Calculated properties

Formula, Symmetry, Theory, ΔHf [eV atom⁻¹]
rhombohedral Al2 Fe1 Ni1 S5, #160, r2SCAN+rVV10, -0.91